Compound & System & Theory & Remark & Result \\
\hline
Mo₃S₄/silicon (111) & - & r2SCAN with HSE06 band edges & this method failed its lab check & φBn 0.42 eV; φBp 0.70 eV \\
Co(0001) on WO3(001) (monoclinic tungsten trioxide structure) & - & r2SCAN+rVV10 with HSE06 band edges & - & φBn 0.18 eV \\
AuSn₄ (001)/calcium fluoride (111) & - & r2SCAN+rVV10 with HSE06 band edges & this method failed a lab check: a barrier's change between two metals on one substrate & φBn 3.62 eV; φBp 5.88 eV \\
TiNi₃/diamond (111) & - & r2SCAN with HSE06 band edges & this method failed its lab check & φBn 4.40 eV; φBp 0.89 eV \\
platinum (001) deposited on fluorite-type thorium dioxide (111) & - & r2SCAN+rVV10 with HSE06 band edges & - & φBn 3.18 eV \\
VPd₂/3C-SiC (110) & - & r2SCAN with HSE06 band edges & this method failed its lab check & φBn 0.58 eV; φBp 1.64 eV \\
As in place of P at the interface of Au(001) on InP(001) & 1.43×10¹⁴ per cm² & DFT-r2SCAN & an idealized interface; this method failed its lab check on Si and Ge & ΦBn 0.35 eV; SBH for holes 0.68 eV \\
chromium (100)/zirconium triselenide (001) & - & r2SCAN+rVV10 with HSE06 band edges & this method failed a lab check: a barrier's change between two metals on one substrate & φBn 0.15 eV; φBp 0.80 eV \\
ZrAg/α-Ga₂O₃ (0001) & - & r2SCAN with HSE06 band edges & this method failed its lab check & φBn -0.19 eV; φBp 4.82 eV \\
CuZn/3C-SiC (110) & - & r2SCAN with HSE06 band edges & this method failed its lab check & φBn 0.79 eV; φBp 1.43 eV \\
Pt₂Sn₃/silicon (110) & - & r2SCAN with HSE06 band edges & this method failed its lab check & φBn 0.64 eV; φBp 0.47 eV \\
thorium monotelluride (100)/strontium orthotitanate (001) & - & r2SCAN+rVV10 with HSE06 band edges & this method failed a lab check: a barrier's change between two metals on one substrate & φBn -0.18 eV; φBp 3.71 eV \\
Hf on AlSb(110) & - & r2SCAN with HSE06 band edges & this method failed a lab check: a barrier's change between two contacts on one III–V crystal; this method failed a lab check: a barrier's change between two nitrides or other such compounds on Si or Ge & φBn 0.66 eV; φBp 0.91 eV \\
Hf₀.₇Ge₀.₃O₂ on a gallium nitride substrate & - & r2SCAN with hybrid band edges & a learned potential made the glass; this method failed a lab check: barrier for electrons & conduction band discontinuity (barrier for electrons) 1.861 eV \\
Zr₅Pb₃/6H-SiC (0001) & - & r2SCAN with HSE06 band edges & this method failed its lab check & φBn 0.87 eV; φBp 2.04 eV \\
CuZn (110) deposited on scheelite-type calcium tungstate (001) & - & r2SCAN+rVV10 with HSE06 band edges & - & φBn 1.30 eV \\
La₀.₆Al₀.₄O₁.₅ on a germanium substrate & - & r2SCAN with hybrid band edges & a learned potential made the glass; this method failed its lab check & conduction band discontinuity (barrier for electrons) 3.033 eV; valence band discontinuity (barrier for holes) 2.317 eV \\
lanthanum hexaboride/zinc oxide (101̄0) & - & r2SCAN with HSE06 band edges & this method failed its lab check & φBn -0.11 eV; φBp 2.61 eV \\
Zr₅Si₃ (0001)/Ge₂As₂Te₅ (0001) & - & r2SCAN+rVV10 with HSE06 band edges & this method failed a lab check: a barrier's change between two metals on one substrate & φBn 0.44 eV; φBp 0.01 eV \\
PdCu/4H-SiC (0001̄) & - & r2SCAN with HSE06 band edges & this method failed its lab check & φBn 2.09 eV; φBp 1.05 eV \\
rhenium (0001) deposited on Ti-terminated tetragonal perovskite-type lead titanate (100) & - & r2SCAN+rVV10 with HSE06 band edges & - & φBn 0.79 eV \\
Cu₃Al (001)/sodium magnesium fluoride (010) & - & r2SCAN+rVV10 with HSE06 band edges & this method failed a lab check: a barrier's change between two metals on one substrate & φBn 3.12 eV; φBp 6.49 eV \\
monolayer PtTe2 on Ti(10-11) & - & r2SCAN+rVV10 with HSE06 band edges & the sheet didn't stay whole; this method failed a lab check: a barrier's change between two contacts, against spectra & φBn 1.142 eV; φBp -0.491 eV \\
Ti₃Rh₅/silicon (100) & - & r2SCAN with HSE06 band edges & this method failed its lab check & φBn 0.54 eV; φBp 0.58 eV \\
Sn(100) on KCl(001) (rock salt structure) & - & r2SCAN+rVV10 with HSE06 band edges & - & φBn 3.21 eV \\
P63/mmc Ti2AlC(0001) on Cm B4C(010) & - & r2SCAN+rVV10 with HSE06 band edges & this method failed a lab check: a barrier's change between two metals on one substrate & φBn 2.33 eV; φBp 1.45 eV \\
niobium disilicide/gallium arsenide (100) & - & r2SCAN with HSE06 band edges & this method failed a lab check: a barrier's change between two contacts on one III–V crystal; this method failed a lab check: a barrier's change between two nitrides or other such compounds on Si or Ge & φBn 0.53 eV; φBp 0.70 eV \\
Ta(110) on HfO2(001) (tetragonal zirconia structure) & - & r2SCAN+rVV10 with HSE06 band edges & - & φBn 1.63 eV \\
vanadium disilicide/CdZnTe₂ (110) & - & r2SCAN with HSE06 band edges & this method failed a lab check: a barrier's change between two contacts on one III–V crystal; this method failed a lab check: a barrier's change between two nitrides or other such compounds on Si or Ge & φBn 0.47 eV; φBp 1.01 eV \\
I4/mmm NbPd3(112) on Pmc21 ScAlN2(010) [wurtzite (10-10)] & - & r2SCAN+rVV10 with HSE06 band edges & this method failed a lab check: a barrier's change between two metals on one substrate & φBn 1.85 eV; φBp 2.36 eV \\
Fe3Si on AlAs(001) & - & r2SCAN with HSE06 band edges & this method failed a lab check: a barrier's change between two contacts on one III–V crystal; this method failed a lab check: a barrier's change between two nitrides or other such compounds on Si or Ge & φBn 0.89 eV; φBp 1.10 eV \\
Sc₃FeC₄/4H-SiC (0001̄) & - & r2SCAN with HSE06 band edges & this method failed its lab check & φBn 1.48 eV; φBp 1.66 eV \\